DFT results

Q: What does r²SCAN give for an O atom (bonded to 1 In and 3 Zn; 3.08 Å from the defect) at interstitial H (charge +1; as a hydroxyl; nearest metals Ga at 2.5 Å, In at 2.6 Å, In at 2.7 Å, In at 2.9 Å and Ga at 2.9 Å) in amorphous form of InGaZnO4 (remark: such values missed their lab check; a learned potential made the glass; includes a lasting rearrangement of the glass)?
A: The quadrupole coupling C_Q of ¹⁷O is -1.09 MHz and the field-gradient asymmetry η is 0.37.

Task: estimate the r²SCAN result for an O atom (bonded to 2 In and 1 Ga; 3.97 Å from the defect) at interstitial H (charge -1; as H on metal; nearest metals In at 1.8 Å, In at 2.1 Å, In at 3.1 Å, In at 3.5 Å and In at 3.7 Å) in amorphous In-Ga oxide (In:Ga = 3:1) (remark: such values missed their lab check; a learned potential made the glass; usually not the lowest form at this charge).
Answer: quadrupole coupling C_Q of ¹⁷O 6.06 MHz and field-gradient asymmetry η 0.27

Q: What does r²SCAN give for an O atom (bonded to 1 In and 2 Ga at 1.81 to 2.38 Å) in amorphous In-Ga-Zn-O (In:Ga:Zn = 1:2:1) (non-defective cell, melt-quench realization 3) (remark: such values missed their lab check; a learned potential made the glass)?
A: The quadrupole coupling C_Q of ¹⁷O is 5.78 MHz and the field-gradient asymmetry η is 0.32.

Task: estimate the HSE06 on r2SCAN geometries result for an O atom (bonded to 1 In, 1 Ga and 2 Zn; 3.49 Å from the defect) at interstitial H (charge +1; as a hydroxyl; nearest metals Ga at 2.3 Å, Ga at 2.5 Å, Ga at 2.5 Å, In at 2.6 Å and Zn at 3.0 Å) in amorphous In-Ga-Zn-O (In:Ga:Zn = 2:2:1) (remark: such values missed their lab check; a learned potential made the glass).
Answer: quadrupole coupling C_Q of ¹⁷O 2.80 MHz

Task: estimate the r²SCAN result for an O atom (bonded to 1 In, 2 Ga and 1 Zn; 2.83 Å from the defect) at interstitial H (charge -1; as H on metal; nearest metals Ga at 1.6 Å, Zn at 2.0 Å, Zn at 2.1 Å, Zn at 3.2 Å and Zn at 3.3 Å) in amorphous In-Ga-Zn-O (In:Ga:Zn = 1:3:6) (remark: such values missed their lab check; a learned potential made the glass; usually not the lowest form at this charge).
Answer: quadrupole coupling C_Q of ¹⁷O 3.15 MHz and field-gradient asymmetry η 0.24

Task: estimate the LAK on r2SCAN geometries result for an O atom (bonded to 1 In, 1 Ga and 2 Zn at 1.88 to 2.22 Å) in amorphous In-Ga-Zn-O (In:Ga:Zn = 4:1:1) (non-defective cell, melt-quench realization 4) (remark: such values missed their lab check; a learned potential made the glass).
Answer: quadrupole coupling C_Q of ¹⁷O -3.19 MHz

Q: What does LAK on r2SCAN geometries give for an O atom (bonded to 2 In and 2 Zn; to 2 In and 1 Zn without the defect; 3.25 Å from the defect) at an O vacancy holding one H (charge -1; as H on metal; the missing O was bonded to 2 In and 1 Zn; nearest metals In at 1.6 Å, In at 2.1 Å, In at 2.2 Å, Zn at 2.6 Å and Zn at 3.1 Å) in amorphous In-Ga-Zn oxide (In:Ga:Zn = 3:1:1) (remark: such values missed their lab check; a learned potential made the glass; it may ionize in a larger cell; metals trap two of the electrons, and in HSE06 such forms are almost never as stable as charge +1)?
A: The quadrupole coupling C_Q of ¹⁷O is 2.09 MHz.

Task: estimate the LAK on r2SCAN geometries result for an O atom (bonded to 1 In and 2 Ga; 3.97 Å from the defect) at interstitial H (charge +1; as a hydroxyl; nearest metals Ga at 2.4 Å, Zn at 2.6 Å, In at 2.6 Å, Ga at 2.7 Å and Zn at 2.9 Å) in amorphous In-Ga-Zn-O (In:Ga:Zn = 1:3:2) (remark: such values missed their lab check; a learned potential made the glass).
Answer: quadrupole coupling C_Q of ¹⁷O 4.32 MHz

Q: What does r²SCAN give for an O atom (bonded to 1 In and 2 Ga at 1.88 to 2.11 Å) in amorphous In-Ga-Zn-O (In:Ga:Zn = 1:4:1) (non-defective cell, melt-quench realization 2) (remark: such values missed their lab check; a learned potential made the glass)?
A: The quadrupole coupling C_Q of ¹⁷O is 5.05 MHz and the field-gradient asymmetry η is 0.34.

Q: What does LAK on r2SCAN geometries give for an O atom (bonded to 4 In; 2.55 Å from the defect) at an O vacancy holding two H (charge 0; as two H on metals; the missing O was bonded to 2 In, 1 Ga and 1 Zn; nearest metals Ga at 2.2 Å, Zn at 2.2 Å, In at 2.2 Å, In at 2.3 Å and In at 3.6 Å) in amorphous In-Ga-Zn-O (In:Ga:Zn = 10:1:1) (remark: such values missed their lab check; a learned potential made the glass)?
A: The quadrupole coupling C_Q of ¹⁷O is 1.99 MHz.

Task: estimate the LAK on r2SCAN geometries result for an O atom (bonded to 2 In and 1 Ga; 1.69 Å from the defect) at interstitial H (charge -1; as a hydroxyl; nearest metals Zn at 2.5 Å, Zn at 2.6 Å, In at 2.6 Å, In at 2.8 Å and Ga at 2.8 Å) in amorphous In-Ga-Zn-O (In:Ga:Zn = 2:1:1) (remark: such values missed their lab check; a learned potential made the glass; metals trap two of the electrons, and in HSE06 such forms are almost never as stable as charge +1; includes a lasting rearrangement of the glass).
Answer: quadrupole coupling C_Q of ¹⁷O 2.41 MHz

Q: What does r²SCAN give for an O atom (bonded to 2 Ga and 1 Zn; 3.10 Å from the defect) at an O vacancy holding two H (charge 0; as two H on metals; the missing O was bonded to 2 Ga and 2 Zn; nearest metals Ga at 1.9 Å, Zn at 2.3 Å, Zn at 2.7 Å, Zn at 3.0 Å and Ga at 3.0 Å) in amorphous oxide of Ga and Zn in the atomic ratio 1:1 (remark: such values missed their lab check; a learned potential made the glass)?
A: The quadrupole coupling C_Q of ¹⁷O is 6.28 MHz and the field-gradient asymmetry η is 0.74.